Relaxed structures from a DFT study of Cu on Ga's site near the interface of amorphous Al2O3 on amorphous InGa3Zn2O8

They can include metastable forms and reference structures, such as a clean host or a free molecule. Learned potentials proposed many of the starting structures, and made any amorphous part.

A periodic cell (Al52CuGa29In10O158Zn20, net moment 2 μB), relaxed in HSE06:
270
Lattice="11 0 0 0 11 0 0 0 25.3497" pbc="T T T"
Ga 8.368 3.938 0.219
O 7.864 9.363 0.217
O 0.275 9.901 0.271
In 2.528 3.897 0.401
Zn 7.539 0.307 0.698
Zn 3.592 0.68 0.671
O 5.606 7.192 0.699
Ga 5.538 5.24 0.942
Ga 9.58 9.082 0.918
Ga 3.438 7.333 0.979
O 3.682 5.465 1.116
O 8.945 5.489 1.14
O 5.792 3.185 1.195
In 10.975 6.189 1.232
O 1.51 7.716 1.171
O 8.978 2.855 1.592
O 0.339 0.994 1.731
O 2.971 2.304 1.667
Zn 10.926 2.88 1.653
O 3.279 10.121 1.741
Zn 1.436 9.691 1.882
O 8.975 10.539 2.137
O 6.278 0.351 2.186
O 0.74 4.481 2.333
O 9.868 7.796 2.315
Ga 6.04 2.095 2.611
O 3.925 7.816 2.748
O 5.981 5.516 2.778
Zn 8.297 6.41 2.764
Ga 10.284 0.384 3.125
O 7.24 8 3.094
Zn 8.679 3.66 3.276
Ga 5.605 7.291 3.318
Ga 2.821 2.019 3.449
Ga 3.842 9.88 3.454
In 7.28 10.005 3.467
O 0.367 9.839 3.581
O 7.273 2.437 3.939
O 4.647 2.541 3.852
Zn 4.766 4.578 3.898
O 0.942 6.732 3.877
Ga 10.702 8.082 3.95
O 2.858 0.359 4.133
Ga 1.255 4.823 4.069
O 9.995 1.831 4.277
O 8.681 5.23 4.296
Zn 2.794 7.139 4.293
O 5.412 9.752 4.383
O 1.756 2.959 4.565
O 3.096 5.213 4.661
O 2.948 8.921 5.008
O 8.608 10.667 4.952
O 5.126 7.214 5.143
Zn 1.587 10.338 5.111
Ga 8.296 1.508 5.212
Ga 5.47 2.453 5.558
O 5.891 4.259 5.611
O 10.007 8.013 5.612
O 0.514 4.696 5.808
Zn 10.69 2.909 5.857
Ga 4.603 8.844 5.96
O 6.631 1.16 6.123
In 7.792 4.97 6.196
Zn 4.787 5.858 6.413
O 8.747 2.843 6.496
In 2.429 3.863 6.508
Zn 10.733 6.337 6.574
O 4.038 2.444 6.734
In 9.099 9.559 6.7
O 0.563 10.293 6.69
O 4.524 10.435 6.98
O 7.075 9.174 7.219
O 0.954 2.47 7.434
O 9.18 5.699 7.45
O 1.331 7.064 7.434
Ga 6.291 10.814 7.378
O 6.294 6.003 7.647
O 3.61 5.084 7.736
Zn 1.491 0.593 7.761
O 4.209 8.038 7.772
Ga 0.842 8.744 7.769
O 8.857 0.252 8.093
Ga 4.433 1.918 8.443
O 10.095 8.79 8.434
In 8.034 2.212 8.483
O 6.114 1.158 8.706
Zn 2.846 6.69 8.698
Ga 3.85 9.774 8.654
In 6.162 7.818 8.764
O 3.142 0.731 8.878
Ga 5.439 4.832 8.945
O 2.025 9.526 8.89
O 7.112 3.982 9.051
Ga 0.364 2.746 9.198
Zn 8.758 5.128 9.221
O 9.646 3.212 9.533
O 5.467 9.695 9.616
O 0.26 0.889 9.697
O 4.485 3.292 9.653
O 1.595 3.951 9.844
Ga 9.596 10.965 9.792
O 7.761 7.31 9.946
Ga 9.478 7.911 9.922
O 4.857 6.292 9.976
Zn 1.913 0.035 10.352
O 10.024 6.221 10.368
Zn 6.303 0.219 10.559
O 8.214 1.013 10.579
O 2.026 6.918 10.585
Ga 3.07 3.354 10.822
O 9.846 9.495 10.939
In 0.699 5.397 11.188
O 2.97 9.791 11.324
O 2.483 1.74 11.521
In 9.178 2.591 11.683
Zn 7.896 6.285 11.73
Ga 4.54 6.294 11.8
Ga 2.221 8.245 11.864
O 3.568 4.639 12.049
O 0.011 3.537 12.065
O 5.407 0.829 12.196
O 8.211 4.398 12.15
Zn 3.65 0.14 12.524
O 6.154 6.63 12.541
O 10.323 1.078 12.815
Ga 1.095 1.562 12.793
O 8.576 7.837 12.811
Ga 9.893 9.094 12.793
O 3.548 7.453 12.925
O 0.67 8.344 12.991
O 0.648 5.659 13.29
O 1.971 0.072 13.525
Ga 6.23 1.818 13.468
Cu 6.814 8.109 13.581
O 8.063 2.068 13.67
O 6.007 3.615 13.704
Al 0.156 4.071 13.831
Zn 4.13 4.109 13.78
Al 7.838 4.085 13.842
O 1.388 2.815 14.047
O 6.867 10.009 14
Al 0.719 7.077 14.268
O 9.66 10.032 14.379
Ga 9.49 0.968 14.578
O 9.551 4.026 14.597
O 7.516 5.586 14.83
Al 3.78 7.496 14.759
O 4.206 5.689 15.006
O 5.711 7.625 15.116
O 3.386 9.292 15.087
O 5.57 1.355 15.194
O 2.123 6.825 15.246
Al 2.029 10.48 15.157
O 10.334 7.308 15.303
O 3.325 3.432 15.535
Al 5.879 5.803 15.614
Al 6.553 10.924 15.558
Al 8.785 6.508 15.745
Al 1.523 2.528 15.824
O 10.588 1.924 15.879
O 0.854 4.31 15.89
Al 2.558 5.152 15.86
Al 9.941 9.018 15.876
O 8.18 0.373 16.01
O 0.659 9.691 16.029
O 2.333 0.964 16.052
O 8.284 8.229 16.101
Al 4.827 2.723 16.203
Al 9.893 3.596 16.381
O 5.858 4.143 16.497
O 5.736 9.795 16.558
Al 6.593 8.199 16.738
Al 4.073 9.325 16.74
O 9.076 5.209 16.942
O 8.182 2.906 16.965
O 4.118 7.636 17.07
O 6.757 6.377 17.171
Al 7.393 4.459 17.349
Al 8.104 1.269 17.543
O 2.65 5.316 17.607
O 2.924 10.193 17.624
O 4.394 1.949 17.681
O 1.646 2.585 17.778
Al 1.165 9.636 17.77
Al 2.766 1.024 17.917
O 10.435 3.497 18.201
Al 2.928 6.981 18.168
O 1.475 7.971 18.224
O 10.29 9.148 18.161
O 6.641 0.631 18.305
Al 1.282 4.357 18.346
O 9.481 0.871 18.549
O 6.923 8.54 18.463
O 0.995 0.237 18.589
Al 0.047 1.837 18.552
O 0.221 5.755 18.615
Al 7.343 6.847 18.934
Al 9.562 5.084 18.956
Al 10.839 7.463 18.969
O 7.606 4.8 19.078
O 9.087 6.885 19.09
Al 5.23 1.56 19.22
Al 6.473 10.065 19.387
Al 9.565 10.281 19.368
O 4.812 9.369 19.646
O 3.496 0.928 19.67
O 3.543 6.81 19.792
O 6.061 2.922 20.129
O 1.982 4.264 20.074
O 6.05 6.449 20.088
O 8.062 10.09 20.217
O 0.592 1.918 20.261
Al 1.086 0.169 20.486
Al 6.24 4.71 20.52
O 5.835 0.477 20.608
Al 5 7.844 20.629
O 2.184 9.748 20.593
O 9.875 4.713 20.679
O 0.278 7.511 20.688
Al 3.858 10.461 20.676
Al 3.035 5.507 20.834
O 10.535 10.358 20.796
Al 1.413 3.054 21.253
O 4.462 4.605 21.391
Al 6.673 1.829 21.478
Al 0.136 5.839 21.533
Al 1.817 8.159 21.536
O 6.347 8.607 21.587
O 1.892 6.263 21.935
O 3.684 8.225 21.879
Al 7.707 9.584 21.882
O 8.345 2.358 21.973
O 7.274 4.888 22.029
Al 8.961 4.23 22.146
O 1.111 0.414 22.28
O 2.782 2.459 22.259
O 0.51 3.999 22.395
O 4.014 10.945 22.471
Al 10.723 10.191 22.6
Al 4.231 3.393 22.659
O 9.19 9.067 22.715
O 7.202 0.11 22.84
O 5.716 2.454 22.841
O 9.869 6.041 22.766
Al 2.582 0.832 23.044
O 0.908 8.839 23.038
Al 6.652 5.779 23.436
O 5.086 6.412 23.413
Al 8.531 1.371 23.459
Al 9.329 7.484 23.54
Al 4.295 7.93 23.477
Al 5.473 10.82 23.51
O 10.033 0.487 23.871
O 9.325 3.777 23.939
O 7.658 7.121 24.026
Al 0.09 3.976 24.065
O 5.468 9.159 24.13
O 4.117 3.489 24.417
O 2.966 8.033 24.632
O 2.158 0.559 24.694
Al 5.77 2.593 24.766
O 6.696 4.595 24.824
Al 1.13 8.396 24.777
O 5.173 0.866 24.895
O 7.584 1.91 24.862
O 0.972 5.155 25.01
O 10.343 7.71 24.981
Al 6.651 8.198 25.049
O 0.567 2.6 25.064
Al 0.447 0.758 25.217

A periodic cell (Al52CuGa29In10O158Zn20, charge -1, net moment 1 μB), relaxed in HSE06:
270
Lattice="11 0 0 0 11 0 0 0 25.3497" pbc="T T T"
Ga 8.371 3.935 0.208
O 7.871 9.352 0.221
O 0.284 9.895 0.278
In 2.524 3.888 0.397
Zn 7.558 0.302 0.699
Zn 3.591 0.678 0.677
O 5.61 7.179 0.698
Ga 5.537 5.229 0.935
Ga 9.585 9.076 0.927
Ga 3.44 7.324 0.979
O 3.681 5.456 1.111
O 8.948 5.491 1.116
O 5.781 3.175 1.187
In 10.977 6.186 1.237
O 1.514 7.712 1.174
O 8.987 2.848 1.57
O 0.34 0.984 1.74
O 2.961 2.299 1.671
Zn 10.934 2.871 1.658
O 3.275 10.133 1.764
Zn 1.435 9.688 1.9
O 8.986 10.537 2.134
O 6.283 0.336 2.173
O 0.736 4.481 2.331
O 9.874 7.794 2.328
Ga 6.043 2.079 2.6
Zn 8.295 6.403 2.742
O 3.932 7.816 2.738
O 5.983 5.508 2.767
Ga 10.288 0.375 3.147
O 7.242 7.999 3.073
Zn 8.695 3.63 3.267
Ga 5.61 7.284 3.304
Ga 2.812 2.005 3.455
Ga 3.84 9.89 3.476
In 7.288 10.003 3.469
O 0.376 9.834 3.607
O 4.647 2.515 3.838
O 7.287 2.414 3.913
Zn 4.769 4.556 3.88
O 0.955 6.743 3.865
Ga 10.703 8.076 3.97
Ga 1.266 4.832 4.062
O 2.835 0.352 4.162
O 10.001 1.843 4.271
O 8.683 5.22 4.252
Zn 2.809 7.142 4.282
O 5.421 9.759 4.383
O 1.761 2.972 4.556
O 3.108 5.219 4.629
O 8.643 10.654 4.933
O 2.975 8.912 5.015
O 5.15 7.216 5.13
Ga 8.302 1.492 5.21
Zn 1.593 10.295 5.169
Ga 5.464 2.428 5.548
O 5.886 4.235 5.583
O 10.028 8.017 5.642
O 0.534 4.727 5.799
Zn 10.669 2.959 5.868
Ga 4.636 8.842 5.97
O 6.627 1.127 6.078
In 7.787 4.963 6.148
Zn 4.8 5.852 6.39
O 8.731 2.857 6.461
In 2.435 3.866 6.5
Zn 10.772 6.35 6.637
O 4.035 2.431 6.721
In 9.117 9.548 6.723
O 0.602 10.277 6.77
O 4.552 10.432 6.992
O 7.09 9.161 7.207
O 0.957 2.517 7.415
O 9.189 5.662 7.371
Ga 6.327 10.814 7.383
O 1.309 7.118 7.537
O 6.315 5.988 7.605
O 3.606 5.101 7.697
Zn 1.488 0.648 7.775
O 4.257 8.04 7.769
O 8.85 0.309 7.987
Ga 0.784 8.774 7.953
Ga 4.441 1.903 8.428
In 8.063 2.25 8.477
O 10.026 8.948 8.608
O 6.135 1.178 8.678
Zn 2.905 6.722 8.681
Ga 3.885 9.766 8.67
In 6.228 7.793 8.766
O 3.156 0.71 8.873
Ga 5.481 4.82 8.928
O 2.079 9.457 9.017
O 7.147 4.006 9.068
Ga 0.381 2.796 9.198
Zn 8.767 5.282 9.192
O 9.661 3.246 9.506
O 0.316 0.916 9.599
O 4.492 3.294 9.615
O 5.529 9.692 9.612
Ga 9.673 10.913 9.646
O 1.655 3.97 9.817
O 4.898 6.28 9.925
O 7.843 7.148 9.89
O 10.324 6.291 10.043
Ga 9.504 7.925 10.293
Zn 1.931 0.033 10.376
Zn 6.328 0.265 10.55
O 8.27 0.987 10.494
O 2.329 6.896 10.734
Ga 3.104 3.338 10.815
O 10.118 9.68 10.974
In 0.786 5.451 11.126
O 3.06 9.852 11.383
O 2.453 1.762 11.531
In 9.158 2.582 11.617
Ga 4.372 6.345 11.715
Zn 7.755 6.298 11.811
O 0.001 3.551 11.944
O 5.344 1.092 12.028
O 3.572 4.629 12.048
Ga 2.321 8.326 11.966
O 8.242 4.434 12.15
O 9.07 7.731 12.226
O 6.026 6.832 12.417
Zn 3.717 0.219 12.556
O 10.333 1.145 12.849
Ga 1.113 1.591 12.84
Ga 10.056 9.174 12.759
O 3.564 7.472 13.049
O 0.804 8.397 13.078
O 0.648 5.655 13.241
Ga 6.217 1.816 13.439
Cu 6.233 8.394 13.421
O 2.006 0.123 13.557
O 8.057 2.094 13.623
Al 0.057 4.07 13.646
O 6.03 3.642 13.696
Zn 4.17 4.147 13.783
Al 7.846 4.071 13.831
O 6.495 10.172 13.797
O 1.298 2.902 14.087
Al 0.741 7.047 14.253
O 9.693 10.023 14.334
Ga 9.446 0.969 14.565
O 9.575 4.032 14.593
O 7.529 5.611 14.774
Al 3.753 7.48 14.89
O 4.22 5.682 15.055
O 5.722 7.625 15.134
O 3.346 9.289 15.13
O 5.543 1.4 15.17
O 10.309 7.286 15.223
Al 2.008 10.476 15.175
O 2.091 6.751 15.289
Al 6.485 10.876 15.362
O 3.314 3.42 15.524
Al 5.911 5.809 15.602
Al 8.771 6.501 15.749
Al 9.95 9.001 15.794
O 8.115 0.355 15.925
O 10.566 1.905 15.888
Al 1.471 2.517 15.858
Al 2.583 5.107 15.909
O 2.299 0.96 16.071
O 8.32 8.241 16.095
O 0.636 9.678 16.055
Al 4.824 2.722 16.199
O 0.879 4.274 16.169
Al 9.906 3.581 16.391
O 5.868 4.146 16.493
O 5.747 9.82 16.538
Al 6.628 8.238 16.7
Al 4.082 9.36 16.756
O 8.178 2.875 16.938
O 9.067 5.187 16.927
O 4.075 7.649 17.03
O 6.792 6.392 17.143
Al 7.401 4.42 17.348
Al 8.077 1.219 17.479
O 4.383 1.953 17.685
O 2.711 5.304 17.65
O 2.914 10.195 17.654
O 1.623 2.529 17.834
Al 1.146 9.618 17.802
Al 2.75 1.022 17.938
O 10.384 3.466 18.234
Al 1.246 4.349 18.236
Al 2.932 6.978 18.172
O 1.477 7.952 18.238
O 10.307 9.118 18.239
O 6.636 0.63 18.324
O 6.921 8.546 18.441
O 9.451 0.829 18.518
O 0.969 0.21 18.628
Al 0.016 1.816 18.583
O 0.201 5.744 18.601
Al 7.338 6.85 18.907
Al 9.556 5.063 18.968
Al 10.831 7.448 18.983
O 7.596 4.779 19.071
O 9.074 6.862 19.099
Al 5.227 1.553 19.216
Al 6.473 10.072 19.367
Al 9.554 10.265 19.387
O 3.498 0.919 19.681
O 4.824 9.36 19.661
O 3.55 6.821 19.799
O 1.952 4.264 20.048
O 6.051 2.918 20.129
O 6.052 6.446 20.069
O 8.044 10.058 20.229
O 0.555 1.896 20.297
Al 1.064 0.151 20.509
Al 6.237 4.708 20.504
O 5.831 0.472 20.619
Al 5 7.832 20.64
O 2.175 9.736 20.605
O 9.866 4.703 20.693
O 0.274 7.488 20.702
Al 3.853 10.451 20.682
Al 3.02 5.49 20.8
O 10.506 10.36 20.83
Al 1.407 3.057 21.229
O 4.453 4.602 21.375
Al 6.661 1.829 21.471
Al 0.143 5.816 21.542
Al 1.816 8.141 21.542
O 6.338 8.565 21.632
O 1.904 6.25 21.931
O 3.683 8.225 21.888
Al 7.694 9.558 21.894
O 8.334 2.344 21.975
O 7.266 4.883 22.024
Al 8.948 4.214 22.146
O 2.775 2.45 22.246
O 1.108 0.385 22.305
O 0.524 3.998 22.396
O 4.01 10.937 22.479
Al 4.221 3.392 22.646
Al 10.713 10.174 22.62
O 9.181 9.05 22.731
O 5.709 2.454 22.838
O 9.879 6.027 22.783
O 7.198 0.086 22.854
Al 2.579 0.83 23.047
O 0.9 8.817 23.048
Al 6.648 5.773 23.433
O 5.079 6.398 23.421
Al 8.52 1.35 23.458
Al 4.299 7.923 23.479
Al 5.469 10.809 23.515
Al 9.332 7.468 23.552
O 10.023 0.474 23.886
O 9.325 3.762 23.93
O 7.658 7.106 24.033
Al 0.089 3.973 24.061
O 5.464 9.152 24.149
O 4.108 3.484 24.407
O 2.969 8.029 24.636
O 2.159 0.562 24.701
Al 5.764 2.587 24.757
O 6.694 4.583 24.817
Al 1.133 8.389 24.784
O 5.162 0.865 24.891
O 7.576 1.899 24.857
O 0.97 5.151 25.01
O 10.343 7.705 24.993
O 0.565 2.596 25.063
Al 6.656 8.19 25.055
Al 0.447 0.752 25.224

A periodic cell (Al52CuGa29In10O158Zn20, charge -1, net moment 1 μB), relaxed in HSE06:
270
Lattice="11 0 0 0 11 0 0 0 25.3497" pbc="T T T"
Ga 8.372 3.935 0.212
O 7.865 9.359 0.219
O 0.279 9.899 0.266
In 2.53 3.897 0.388
Zn 7.534 0.304 0.69
Zn 3.593 0.687 0.666
O 5.623 7.19 0.722
Ga 5.543 5.241 0.938
Ga 9.582 9.083 0.917
Ga 3.43 7.33 0.981
O 3.685 5.464 1.11
O 8.941 5.489 1.142
O 5.784 3.186 1.189
In 10.97 6.188 1.231
O 1.506 7.715 1.172
O 8.985 2.857 1.587
Zn 10.933 2.88 1.647
O 0.337 0.992 1.725
O 2.966 2.31 1.666
O 3.276 10.131 1.742
Zn 1.434 9.698 1.88
O 8.976 10.541 2.132
O 6.28 0.353 2.183
O 0.731 4.485 2.338
O 9.868 7.798 2.316
Ga 6.044 2.098 2.605
O 3.92 7.82 2.743
O 5.98 5.514 2.778
Zn 8.297 6.412 2.768
Ga 10.282 0.387 3.126
O 7.241 8.001 3.102
Zn 8.691 3.663 3.272
Ga 5.603 7.293 3.303
Ga 2.821 2.027 3.45
Ga 3.837 9.888 3.455
In 7.281 10.008 3.466
O 0.37 9.844 3.581
O 4.651 2.54 3.848
O 7.282 2.442 3.923
Zn 4.767 4.578 3.898
O 0.947 6.739 3.877
Ga 10.704 8.086 3.951
O 2.852 0.366 4.133
Ga 1.256 4.829 4.072
O 10 1.839 4.273
O 8.682 5.232 4.295
Zn 2.799 7.145 4.299
O 5.41 9.758 4.376
O 1.758 2.967 4.564
O 3.096 5.217 4.65
O 8.62 10.672 4.938
O 2.948 8.93 5.005
O 5.116 7.222 5.13
Zn 1.586 10.347 5.122
Ga 8.296 1.512 5.203
Ga 5.467 2.453 5.558
O 5.895 4.257 5.606
O 9.999 8.013 5.608
O 0.514 4.704 5.808
Zn 10.685 2.918 5.871
Ga 4.605 8.854 5.96
O 6.627 1.148 6.095
In 7.793 4.974 6.2
Zn 4.792 5.863 6.401
O 8.74 2.847 6.485
In 2.423 3.864 6.517
Zn 10.735 6.347 6.586
O 4.038 2.452 6.731
In 9.105 9.568 6.698
O 0.553 10.296 6.691
O 4.525 10.448 6.972
O 7.077 9.181 7.207
O 0.951 2.481 7.439
O 9.185 5.693 7.449
O 1.334 7.08 7.434
Ga 6.292 10.821 7.38
O 6.294 6.019 7.633
O 3.609 5.1 7.716
Zn 1.462 0.592 7.799
O 4.211 8.057 7.769
Ga 0.838 8.754 7.789
O 8.865 0.264 8.076
Ga 4.439 1.935 8.444
O 10.087 8.796 8.437
In 8.043 2.227 8.483
O 6.124 1.181 8.684
Zn 2.867 6.706 8.69
Ga 3.849 9.799 8.653
In 6.168 7.829 8.769
O 3.153 0.748 8.883
Ga 5.444 4.848 8.941
O 2.02 9.563 8.889
O 7.114 4.001 9.036
Ga 0.37 2.774 9.215
Zn 8.743 5.174 9.241
O 9.643 3.229 9.514
O 4.483 3.317 9.638
O 5.483 9.72 9.593
O 0.273 0.903 9.674
O 1.624 3.977 9.819
Ga 9.608 10.977 9.777
O 7.771 7.283 9.934
Ga 9.473 7.933 9.948
O 4.852 6.309 9.959
O 10.063 6.25 10.336
Zn 1.944 0.092 10.386
Zn 6.288 0.251 10.566
O 8.22 1.024 10.553
O 2.06 6.955 10.571
Ga 3.085 3.365 10.831
O 9.866 9.522 10.932
In 0.735 5.437 11.149
O 2.994 9.816 11.324
O 2.444 1.776 11.526
In 9.158 2.589 11.671
Ga 4.533 6.319 11.793
Zn 7.881 6.321 11.808
Ga 2.232 8.276 11.868
O 5.316 1.038 12.048
O 10.995 3.563 11.966
O 3.573 4.66 12.048
O 8.236 4.425 12.158
O 6.13 6.715 12.523
Zn 3.723 0.115 12.557
O 10.347 1.113 12.816
Ga 1.125 1.562 12.846
O 8.556 7.903 12.79
Ga 9.891 9.117 12.797
O 3.538 7.468 12.928
O 0.681 8.345 12.978
O 0.639 5.658 13.265
Cu 6.7 8.341 13.45
O 2.023 0.09 13.542
Ga 6.252 1.709 13.458
O 8.086 2.076 13.643
O 6.035 3.558 13.682
Al 0.074 4.068 13.681
Zn 4.199 4.107 13.767
Al 7.822 4.057 13.838
O 6.636 10.232 13.807
O 1.313 2.883 14.076
Al 0.74 7.07 14.253
O 9.757 10.05 14.381
Ga 9.468 0.955 14.581
O 9.572 4.031 14.594
O 7.527 5.577 14.81
Al 3.807 7.505 14.764
O 4.234 5.696 14.989
O 5.725 7.647 15.12
O 3.388 9.292 15.091
O 5.568 1.379 15.202
O 2.139 6.801 15.234
Al 2.042 10.48 15.176
O 10.349 7.298 15.277
Al 6.54 10.87 15.393
O 3.33 3.436 15.514
Al 5.904 5.839 15.596
Al 8.788 6.512 15.723
O 10.584 1.921 15.891
Al 1.499 2.539 15.85
Al 2.61 5.147 15.874
Al 9.97 9.013 15.855
O 8.156 0.36 15.972
O 0.687 9.671 16.049
O 2.322 0.977 16.052
O 0.902 4.301 16.127
O 8.32 8.239 16.094
Al 4.843 2.727 16.188
Al 9.899 3.59 16.386
O 5.859 4.166 16.486
O 5.771 9.827 16.552
Al 6.621 8.23 16.702
Al 4.109 9.348 16.727
O 8.177 2.901 16.942
O 9.081 5.208 16.927
O 4.13 7.662 17.077
O 6.787 6.395 17.154
Al 7.398 4.459 17.328
Al 8.091 1.249 17.497
O 2.72 5.332 17.622
O 2.947 10.207 17.619
O 4.396 1.974 17.682
O 1.643 2.547 17.815
Al 1.186 9.629 17.785
Al 2.775 1.034 17.918
O 10.406 3.481 18.217
Al 1.263 4.369 18.213
Al 2.958 6.996 18.174
O 1.496 7.969 18.243
O 10.306 9.133 18.18
O 6.648 0.651 18.334
O 6.939 8.555 18.444
O 9.468 0.849 18.527
O 0.993 0.217 18.608
Al 0.038 1.827 18.562
O 0.215 5.758 18.59
Al 9.566 5.078 18.946
Al 7.35 6.861 18.906
Al 10.845 7.46 18.964
O 7.603 4.796 19.063
O 9.089 6.879 19.097
Al 5.237 1.57 19.212
Al 6.485 10.083 19.352
Al 9.561 10.27 19.365
O 3.51 0.93 19.67
O 4.843 9.372 19.673
O 3.557 6.829 19.806
O 1.964 4.275 20.036
O 6.058 2.936 20.13
O 6.066 6.462 20.076
O 8.053 10.07 20.224
O 0.573 1.901 20.278
Al 1.08 0.157 20.49
Al 6.253 4.723 20.497
O 5.835 0.489 20.625
Al 5.011 7.843 20.644
O 2.199 9.748 20.601
O 9.873 4.713 20.676
O 0.286 7.504 20.685
Al 3.874 10.474 20.678
Al 3.026 5.497 20.8
O 10.527 10.349 20.802
Al 1.412 3.068 21.215
O 4.461 4.617 21.382
Al 6.667 1.849 21.468
Al 0.144 5.832 21.519
Al 1.829 8.148 21.53
O 6.344 8.57 21.653
O 1.901 6.254 21.926
O 3.689 8.222 21.893
Al 7.699 9.568 21.887
O 8.34 2.354 21.978
O 7.275 4.891 22.023
Al 8.963 4.231 22.14
O 2.778 2.46 22.239
O 1.109 0.392 22.291
O 0.517 3.996 22.385
O 4.016 10.947 22.48
Al 4.226 3.398 22.642
Al 10.722 10.177 22.598
O 9.189 9.059 22.72
O 5.715 2.464 22.84
O 9.883 6.039 22.765
O 7.206 0.089 22.861
Al 2.579 0.838 23.035
O 0.906 8.822 23.038
Al 6.655 5.777 23.433
Al 8.522 1.352 23.454
O 5.087 6.406 23.453
Al 9.335 7.476 23.538
Al 4.3 7.928 23.484
Al 5.474 10.812 23.515
O 10.029 0.481 23.874
O 9.328 3.788 23.935
O 7.666 7.11 24.035
Al 0.093 3.981 24.052
O 5.458 9.159 24.16
O 4.11 3.486 24.404
O 2.966 8.03 24.638
O 2.16 0.572 24.691
Al 5.77 2.598 24.756
O 6.698 4.588 24.82
Al 1.13 8.39 24.775
O 5.179 0.87 24.896
O 7.587 1.911 24.859
O 0.972 5.157 25.009
O 10.342 7.707 24.984
O 0.564 2.604 25.057
Al 6.655 8.19 25.052
Al 0.445 0.759 25.207
